- Ga5NP4 (space group Imm2): PBEsol softest optical mode frequency at q = 0 (negative if unstable) 80.12 cm⁻¹, lattice thermal conductivity at 300 K, averaged over x, y and z 30.75 W m-1 K-1, isotopically pure lattice thermal conductivity κ_pure at 300 K, averaged over x, y and z 32.08 W m-1 K-1
- Co2CrS4 (space group P-42m): BEEF-vdW (remark: doubtful: it relaxed to a cell whose proportions differ from the given one's by over 8%) DOS near E_F (about ±0.2 eV) 0.751 states/eV per atom, spin polarization around the Fermi energy 65.05 %, largest local magnetic moment (spin contribution) 0.898 Bohr magnetons
- LaZr2Ir2 (space group I4/mmm): r2SCAN DOS near E_F (about ±0.2 eV) 0.710 states/eV per atom
- ScInGaN3 (space group P3m1): LDA directional harmonic mean hole mass ⟨1/m_h*⟩⁻¹ 0.641 m0
- KBrCl2 (space group R-3m): TASK computed band gap 3.01 eV
- Zr3NbC4 (space group Cmmm): SCAN+rVV10 computed band gap 0.00 eV
- Nb2VMoC4 (space group R3m): HSE06 formation enthalpy -0.42 eV/atom
- La2AgIn3 (space group P3m1): HSE06 incompressibility 58 GPa
- Mg2ZnCdO4 (space group I-4): r2SCAN lattice constant a 4.694 angstrom, unit cell dimension c 9.291 angstrom, density ρ 4.711 g/cm³, nearest-neighbor distance averaged over all atoms 1.997 angstrom
- YHfSb (space group I4/mmm): r2SCAN DOS near E_F (about ±0.4 eV) 0.885 states/eV per atom, Γ-point frequency of the computational cell's topmost phonon branch 182.8 cm⁻¹
- ordered GaP0.125As0.625Sb0.25 (space group R3m), in the Al8PAs5Sb2 lattice: HSE12+SOC computed minimum direct band gap 0.313 eV
- VCu3 (space group I4/mmm), in the VNi3 lattice: r2SCAN magnetic moment 0.49 μ_B/atom
- Ba4P2FBr (space group P2/m): PBEsol (remark: doubtful) mean clamped-ion dielectric constant 6.208, polarization-averaged long-wavelength refractive index 2.492
- Rb2BiSbO4 (space group C2): r²SCAN+D3(BJ)-ATM conduction-band effective mass 0.89 m0
- Zr2FePd (space group P4/mmm): PBEsol+DMFT highest long-lived on-site d-electron moment in the paramagnetic (PM) phase 0.816 Bohr magnetons, largest instantaneous d-electron local moment 1.888 Bohr magnetons, quasiparticle mass enhancement 1/Z 1.774
- Y3IrCu2Al3 (space group P-62m): PET-OMat-S (machine-learned potential) atomic volume 19.4 Å³/atom